{"compound": "Ni2BeO5", "space_group": "P3m1, no. 156", "method": "r²SCAN+rVV10", "density [g/cm³]": 4.70, "cohesive energy [eV/atom]": 4.91}
{"compound": "PtSc4Si", "space_group": "P21/m, no. 11", "method": "r2SCAN", "density [g/cm³]": 5.46, "energy above competing phases [meV/atom]": 42, "cohesive energy [eV/atom]": 5.25, "states at Fermi level [per eV per atom]": 0.72}